First-principles data

## HgK2O2 in I4/mmm
r²SCAN results
specific heat cv at 298 K: 0.358 kJ/(kg K)